First-principles data

Q: What does r2SCAN meta-GGA give for the (0001) surface of Lu2In [P63/mmc] (ending in half a plane of Lu over LuIn)?
A: The outward relaxation of surface Lu atoms relative to the slab center is -0.18 Å.

Task: estimate the r2SCAN meta-GGA result for the (11-20) surface of BiSrBa3O6 [R-3, #148] (Ba2O termination above O).
Answer: scalar surface stress ½ Tr f (positive if tensile) 0.1 N/m

Q: What does r2SCAN+rVV10 with HSE06 band edges give for a S-on-Ge antisite defect in Ge4SeS3 [P-1, #2] (Wyckoff position 2i (0.24, 0.86, 0.37))?
A: The zero-phonon line for hole capture in charge state -1 is 0.89 eV, the reorganisation energy λ for hole capture by a centre of charge -1 is 0.59 eV, the mean phonon energy of the q → q + 1 hole-capture transition with q = -1 is 14 meV, the lower limit of the Huang-Rhys parameter for hole capture at q = -1 is 41.5 and the classical barrier for nonradiative hole capture in charge state -1 is 0.04 eV.

Q: What does HSE06 hybrid DFT give for the Mg self-interstitial in Mg3TeSe2 [Cc, #9] (remark: further charges may be stable)?
A: The E(1+/2+) - E_VBM is 2.77 eV, the E_CBM - E(1+/2+) is 0.47 eV, the E(0/1+) - E_VBM is 3.04 eV and the E_CBM - E(0/1+) is 0.20 eV.